GW (G₀W₀@r2SCAN) predicts that alpha-FSY has a calculated band gap Eg of 2.95 eV. r2SCAN gives Cu3KS3 [P4/nmm] a calculated band gap Eg of 0.00 eV. PBE predicts that AsMnNi [P-62m] has a calculated band gap Eg of 0.00 eV. r2SCAN predicts that CsCuF4 [I4/mcm] has a calculated band gap Eg of 2.07 eV. PBE gives GdRh5 [P6/mmm] a calculated band gap Eg of 0.00 eV. r2SCAN predicts that C3GaTa4 [P63/mmc] (spin-paired calculation) has a calculated band gap Eg of 0.00 eV. r2SCAN gives N2YZr [R-3m] a calculated band gap Eg of 0.00 eV. r2SCAN+D4 gives LiOH·2H2O [P4mm] a calculated band gap Eg of 5.10 eV. HSE06 gives EuO3P [P312] a calculated band gap Eg of 3.14 eV. HSE06 predicts that Ca4LaSbTe4 [I4/m] has a calculated band gap Eg of 1.24 eV. HSE06 gives AgCl6CsSi [P-421m] a calculated band gap Eg of 3.87 eV. r2SCAN predicts that RbFeTi2O6 [P2/m] has a calculated band gap Eg of 1.26 eV.